Calculated properties

Within DFT (r2SCAN), orthorhombic Li2Sm2Ge3 (Cmcm, orthorhombic) is found to have an a-axis plasma energy of 2.4 eV, a b-axis plasma energy of 1.4 eV and a plasma energy along the c axis of 2.2 eV.